First-principles data

Crystal  System  Theory  Remark  Result
InGaZnO4 with an amorphous structure  Ga atom (bonded to 4 O; to 5 O without the defect; 2.16 Å from the defect) at an O vacancy holding one H (charge +1; as H on metal; the missing O was bonded to 1 In, 2 Ga and 1 Zn; nearest metals Zn at 2.0 Å, Ga at 2.2 Å, In at 2.3 Å, Zn at 3.3 Å and Ga at 3.4 Å)  LAK on r²SCAN geometries  such values missed their lab check; a learned potential made the glass; includes a lasting rearrangement of the glass  C_Q(⁷¹Ga) 22.0 MHz
SiO2 (amorphous, 4.1 surface OH per nm²)  C atom (in C4H12N, which has no bond to the surface; bonded to 3 H and C; one of 3 alike) of reacted tBuNH2 (turned into C4H12N (with H from the slab, with no bond to the surface)), adsorbed at an areal density of 0.69/nm²  r²SCAN+rVV10  one small patch, and a learned potential made the glass; the surface is metastable, as it has a lower form; other products may be lower  bond distance R(C–H) 1.09 angstrom; d(C–C) 1.52 angstrom; z coordinate relative to the highest non-hydrogen atom of the slab without adsorbate -0.1 angstrom
interstitial carbon at an asymmetric 70° grain boundary in hexagonal close-packed ruthenium, boundary planes (10 -6 -4 1)/(8 -6 -2 -9)  site ranked 79 of 94 by stability with a machine-learned interatomic potential (1 = most stable), 0.99 solute atoms/nm²  r2SCAN meta-GGA  not checked against measurements  binding energy relative to the solute's most stable bulk Ru site, negative when bound 0.06 eV
freestanding (111)-oriented film of cubic HfO2 (P-43m, 5 cation layers thick)  each surface carrying 4 added H2O per 44 Å²  PBEsol on r²SCAN+rVV10 geometries  not checked against measurements  ΔE_bulk of the parent phase relative to the m-phase (P21/c) 155.8 meV per cation
amorphous Al2O3 with 7.2 OH per nm²  reaction O-H* + Mo(NtBu)2(NMe2)2 → O-Mo(NtBu)2(NMe2)* + HNMe2 (Mo(NtBu)2(NMe2)2 = bis(tert-butylimido)bis(dimethylamido)molybdenum) at a full inhibitor layer of acetylacetone (enol) (bound by Hacac + OH* → C5H7O2* + H2O; 3.6 per nm²), 1.11 nm² cell, gas at 10 Pa  transition-state theory on rev-vdW-DF2//r²SCAN+rVV10  not checked against measurements; a surface atom is drawn up, over an unknown barrier; an unconfirmed saddle; crowded by its periodic images; one patch of a glass that a learned potential made; the slab has a lower form; with estimated vibrations  base-10 logarithm of the per-site net rate in s⁻¹ at 150 °C, assuming no competing reactions -16.5; base-10 logarithm of the per-site net rate in s⁻¹ at 250 °C, assuming no competing reactions -14.5; base-10 logarithm of the per-site net rate in s⁻¹ at 350 °C, assuming no competing reactions -13.0
gas-phase ion-pair formation e⁻ + YMe2(OH) → YMe(OH)⁺ + CH3⁻ + e⁻  -  r²SCAN-D4//ωB97X-D3(BJ)  not checked against measurements  thermochemical threshold at 0 K 8.29 eV
cyclo[C(CC)CCCHCHCH]* → CCHCHCHC(C)CC* on Mo(321)  -  rev-vdW-DF2  not checked against measurements  reaction energy E_rxn, non-interacting separate adsorbates 0.15 eV
Si(001)-(2×1)-Cl surface  reaction H2(g) + Cl* → H* + HCl(g) (exchange with a surface group; the two bonds swap partners) at a surface Si atom, 2.36 nm² surface cell  ωB97M-V//r²SCAN+rVV10  not checked against measurements  barrier height referenced to the adsorbed state 2.08 eV; transition state energy with respect to the isolated reactants 2.04 eV; backward barrier from the adsorbed products 1.45 eV